[GGA-PBEsol] SrCaSnPbO6 (space group I-4) (remark: doubtful: the cell and its end members may not have kept one structure): ΔH_mix relative to SrCaSn2O6 (I-42m) and SrCaPb2O6 (I-42m) = 4.962 meV per atom